Calculated properties

Compound	Symmetry	Method	Formation energy from the elements [eV atom⁻¹]	experiment
orthorhombic Ca2Pb	#62	hybrid DFT (HSE06)	-0.6	formation enthalpy -51.5 kcal/mol (298 K)
rhombohedral Ag3SiTe3	#148	r2SCAN+rVV10	0.0	-
tetragonal Fe2Nb2SnTe	#115	r2SCAN+rVV10	-0.2	-
rhombohedral NaO6ScTi2	#146	PBE0	-3.1	-